Calculations on SiH3Cl(ads) → SiH3(ads) + Cl(ads) on WSi2(112) (tetragonal, Si termination, F precoverage 16.9 nm⁻²) (1.24 nm² cell) with harmonic transition-state theory on RPBE//rev-vdW-DF2 (remark: the layer has a lower arrangement that the search missed; the surface itself rearranges; the layer rearranges into a higher form than its reference, and a lower one may exist; may include a further rebuilding of the surface) yield a log10(s_r) at 300 °C, with s_r the reactive sticking coefficient without blocking by the layer of -50.8.
With HSE06, we obtain for one excess H₂O, molecular or hydrolysed into two hydroxyls, in a-InZnO (In:Zn = 2:1) (at a site beside a void where it rests at charge 0 as two hydroxyls, with O bonded to In at 2.26 Å, In at 2.27 Å, In at 2.31 Å, and O bonded to Zn at 1.99 Å, In at 2.18 Å, Zn at 2.25 Å) (remark: a learned potential made the glass; not checked against measurements, and a related check on crystals missed; one site in one model) a total energy of the two-hydroxyl configuration minus that of the molecular configuration of -0.92 eV.
With RPBE at r²SCAN's lattice, we obtain for a Li–Mn defect pair (Li_Ga–Mn_Ga) in gallium(III) nitride (charge -2, Cs symmetry, local vibrational mode: the highest of 8, mostly of atoms other than the defect's Li) (remark: may lie within the host's longitudinal optical band) a harmonic wavenumber of 731 cm^-1.
With r2SCAN, we obtain for an additional O atom in a-ZrB2 (mean over cells) (remark: not checked against measurements; a most stable site has a host atom moved to another place, and a lower one may have been missed; a cell of the glass isn't fully settled; the settled glass's own saddles weren't calculated, which makes the barrier unsure; a learned potential made the glass) a ZPE contribution to the diffusion activation energy of -0.01 eV.